First-principles data

We ran r2SCAN+rVV10 on zinc-blende mercury telluride and found that its magnetization M is 0.00 μB/atom.
When the (0001) surface of InGeSe3 in P-31m is calculated with r2SCAN+rVV10, the surface formation energy is 0.14 J/m^2.
As measured, B6As (R-3m) has a band gap of 3.47 eV. When boron subarsenide (B6As) is calculated with G0W0@r2SCAN, the computed Eg^G₀W₀ is 3.57 eV.
When SrCu2O2 in I41/amd is calculated with PBEsol, the cell volume per atom is 14.3 Å3/atom.
We ran r2SCAN+rVV10 on H6O2HfF6 in P-3m1, trigonal and found that its magnetization M is 0.00 μB/atom.
We ran r2SCAN+rVV10 on NaCsSe in P4/nmm, tetragonal and found that its formation enthalpy is -1.34 eV/atom.
When BaCa2As2O8 in C2/c, monoclinic is calculated with r2SCAN+rVV10, the formation enthalpy is -2.53 eV/atom.
When Lu2NiAg in P4/mmm is calculated with r2SCAN, the spin polarization of the current (negative for minority spin) is 0.00 %, the smallest unscreened plasma frequency for any polarisation direction is 5.49 eV, the plasma frequency maximized over polarization directions is 5.78 eV, the ρ0λ is 10.0 10⁻¹⁶ Ω m², the resistivity × electron MFP, best axis is 9.6 10⁻¹⁶ Ω m² and the (ρλ)_max (worst axis) is 11.0 10⁻¹⁶ Ω m².
We ran HSE06 on Al3ScN4 in Amm2, orthorhombic and found that its computed band-gap energy is 4.13 eV.
When MoNb2O8 in P1, triclinic is calculated with HSE06, the formation enthalpy is -2.44 eV/atom.
We ran r2SCAN on the (10-11) surface plane of Cu3OsMg2 in R-3m, rhombohedral and found that its surface formation energy is 1.52 J/m^2.
We ran r2SCANh on In8Bi7YO24 in P1, triclinic and found that its cell volume per atom is 13.8 Å3/atom.
When Ag5GeO4 in P21/c, monoclinic is calculated with r2SCAN, the volumetric mass density is 7.72 g/cm^3, the E_hull (compound itself excluded from the hull) is -5 meV atom⁻¹ and the cohesive energy of the solid is 3.61 eV/atom.
We ran r2SCAN on PbPdY in F-43m, cubic and found that its magnetization M is 0.00 μB/atom.
We ran RPBE on the (010) surface plane of Co6FeMn5 in Cmmm, orthorhombic and found that its Ead of H using RPBE is -0.65 eV, its Ead of Cl using RPBE is -1.48 eV and its difference in energy of adsorption (H minus Cl) at the GGA-RPBE level is 0.83 eV.
When Ni3MgP2 in C2/m, monoclinic is calculated with r2SCAN, the elongation of the Wulff polyhedron is 1.04, the equilibrium morphology flatness is 1.02, the largest {hkl} Wulff area fraction is 41 %, the Wulff-averaged surface energy is 1.246 J/m^2, the ΔEf (5 nm particle) is -0.483 eV/atom and the sphericity Ψ of the equilibrium particle shape is 0.92.